Simulation summary

Crystal, System, Functional, Remark, Result
surface reaction Al(CH3CH(CH2)CH3)F2(ads) → AlF2(ads) + CH3CH(CH2)CH3(ads) on Al-terminated γ-TiAl(110), -, RPBE//rev-vdW-DF2, this method puts whole depositions too far uphill, "reaction energy relative to isolated adsorbed species, without coadsorbate interactions 0.44 eV"
Si0.5Ge0.5(100)(2×1) with one Cl per dimer atom, "etch step Cl(g) → Cl (on its neighbour Si), with the surface's Ge-Si parted (the first reaction of Cl• near the Ge-Si dimer bond of (*Si)2(*SiCl)GeCl), at a site where one Si atom starts bonded to Cl at 2.04, Ge at 2.38, Ge at 2.39, Ge at 2.46 Å, 1.22 nm² cell", rev-vdW-DF2//r2SCAN+rVV10, not checked against measurements; a structure isn't fully relaxed; its electronic state is in doubt; one random arrangement of the alloy; without the halogen atom's spin-orbit coupling, reaction energy ΔE_r from the isolated reactants to the product -1.86 eV
bare TiN(100), "reaction RuCp2 → C10H9Ru* + H* (by C-H scission, with the H going to the surface's N; RuCp2 = bis(cyclopentadienyl)ruthenium) at a full inhibitor layer of butanal (bound by butanal → C4H7O* + ½ H2; 5.6 per nm²), less one molecule per cell,, 1.78 nm² cell", r2SCAN+rVV10, not checked against measurements; a spectator ligand has slipped on or left its metal, energy of the adsorbed products relative to the separated reactants 2.84 eV
elementary step Ru(C2H5)(CO)* + * → Ru(CO)* + C2H5* on Ru(10-11), -, rev-vdW-DF2, this method puts whole depositions too far uphill, "reaction energy relative to isolated adsorbed species, without coadsorbate interactions -0.14 eV"